Simulation summary

| Crystal | Space group | Method | Result | experiment |
|---|---|---|---|---|
| ZrTiN2Cl2 | Pmm2, No. 25 | PET-OMAD-S+D3(BJ) (machine-learned potential) | shear modulus (Hill average) 37.28 GPa; Young's modulus (Hill average) 90.59 GPa | - |
| gamma-brass (Cu5Zn8) | - | PBE | calculated band gap 0.00 eV | band gap 0 eV (metallic, no gap) |
| Li2GeVO4 | Pmn2_1, No. 31 | PBE+U | lattice constant a 6.954 Å; lattice constant b 5.370 Å; lattice constant c 4.840 Å | - |
| InGa3Al2P6 | Pm, No. 6 | GW (G₀W₀@PBE) | calculated band gap 2.17 eV | - |